- clean TiN(100), Si atom (in H2ISi; bonded to 2 H and I, and to Ti of the surface) of the adsorbed product of the step SiH2I2 → SiH2I* + I*, surface concentration Γ = 0.86 nm⁻²: r²SCAN+rVV10 (remark: the program warned about the relaxation's electronic state; the product may have lower forms) shortest Si–H bond 1.49 Å, d_max(Si–H) 1.55 Å, internuclear distance of the silicon-iodine bond 2.62 Å, Si(adsorbate)-Ti(surface) bond distance 2.64 Å, z coordinate relative to the highest non-hydrogen atom of the slab without adsorbate 2.4 Å
- hydrogen-passivated Si0.5Ge0.5(100)-2×1 surface (one H on each dimer atom), surface Si atom (bonded to 2 H and 2 Si; 0.1 Å below the adsorbate-free surface's top heavy atom) beside intact adsorbed CH2, surface concentration Γ = 0.82 nm⁻²: r²SCAN+rVV10 (remark: one random arrangement of the alloy; partly dissociated, with a bond stretched by over 18%; at best metastable, as a reacted form is lower; a bond of the surface opens) shortest Si–H bond 1.49 Å, d_max(Si–H) 1.58 Å, shortest Si–Si bond 2.34 Å, upper end of the Si–Si bond-length range 2.36 Å